Q: What does hybrid DFT (HSE06) give for BaSr2(PO4)2 (R-3m)?
A: The computed band gap is 7.37 eV.

Task: estimate the DFT (r2SCAN) result for Y2CuGaGe2 (P-6m2).
Answer: computed band gap 0.00 eV

Q: What does r2SCAN+rVV10 give for Cu2MgIn2S5 (C2221)?
A: The computed band gap is 0.74 eV.

Task: estimate the DFT (r2SCAN) result for Ni2HfB2 (I4/mmm).
Answer: computed band gap 0.00 eV